Simulation summary

C8H9CoNO6 (space group P-1); r²SCAN+rVV10; elastic constant C11 60.1 GPa; elastic constant C12 21.0 GPa; elastic constant C13 29.1 GPa; elastic constant C22 26.0 GPa; elastic constant C23 28.3 GPa; elastic constant C33 81.3 GPa
Sr₂YNi₂AlO₇ (space group Ima2, no. 46); r²SCAN+U; elastic constant C44 54.9 GPa; elastic constant C55 34.7 GPa; elastic constant C66 39.2 GPa
Zr₂Zn₂GaAl (space group P6̄m2, no. 187); r2SCAN meta-GGA; elastic constant C11 236 GPa; elastic constant C12 56.3 GPa; elastic constant C13 78.1 GPa; elastic constant C33 175 GPa; elastic constant C44 104 GPa
Ti4Sn2CP (space group P-3m1); r2SCAN meta-GGA; elastic constant C11 206 GPa; elastic constant C12 88.3 GPa; elastic constant C13 81.5 GPa; elastic constant C33 236 GPa; elastic constant C44 93.8 GPa; elastic constant C14 9.4 GPa